{"compound": "V_In–3H complex near the interface of a-HfO2 on a-In3GaZn2O8", "system": "3.2 Å into the a-In3GaZn2O8 from interface 1", "method": "r²SCAN", "remark": "one site in one model; includes a wider rearrangement of the stack; not checked against measurements", "binding energy of 3 H atoms relative to separate interstitials 6.3 Å into amorphous In3GaZn2O8 (positive if bound), Fermi level at the amorphous In3GaZn2O8 valence-band edge [eV]": 0.81}